Computed values

## Tl2CuF4 (I4/mmm)
HSE06 results
highest Cu on-site moment magnitude within atom-centered spheres: 0.81 Bohr magnetons